Computed values

At the MACE-MPA-0 (machine-learned potential) level, InGa2NAsP in Cm shows an energy relative to the Pm order with 67% unlike pairs of 3.815 meV/atom.